DFT results

revPBE+D3(BJ) predicts that a neutral N vacancy (site 1 of 8) in GeSi2N4 (space group Pm) (28 atoms per supercell) (remark: doubtful: the moment doesn't fit the electron count, so bands are partly filled on this k-mesh) has a net spin moment of the cell of 0.795 μB and a largest spin moment on one atom of 0.127 μB.